1. vacuum-separated ZrO2 (111) slab containing 5 cation layers and constructed from the monoclinic structure (space group P21/c), before adsorption: one-shot HSE06 on r2SCAN+rVV10 orbitals and geometries (remark: not checked against measurements; the k-mesh can miss a band edge) ionization energy averaged over both surfaces 7.86 eV, χ (mean of both faces) 2.43 eV, calculated E_gap (counting any surface states) 5.4 eV
2. a free-standing (111) film of 5 cation layers cut from polar orthorhombic (Pca21) Hf0.5Zr0.5O2, polar axis c, Hf and Zr in alternate planes, with 1 NH3 taken up on each face per 45 Å² cell: r2SCAN+rVV10 (remark: the same calculation in HSE06 missed its lab check; sensitive to the arrangement of H; the k-mesh can miss a band edge) ionisation potential from the bulk valence band maximum at the positively polarised face 5.30 eV, ionisation energy from the bulk band edge (polarisation's negative face) 6.84 eV
3. a free-standing (001) film of 5 cation layers cut from non-polar orthorhombic (Pbcn) HfO2, indexed on a 4.9 × 5.7 × 5.2 Å cell, bare: one-shot HSE06 on r2SCAN+rVV10 orbitals and geometries (remark: this method missed its lab check; the k-mesh can miss a band edge) IP (bulk VBM, average of both sides) 8.42 eV